Cu2ZnGeTeS3 (Cm) by r2SCAN → mean electronic permittivity 9.70
Ba3Nb6Si4O26 (P-62m) by r2SCAN → mean electronic permittivity 4.23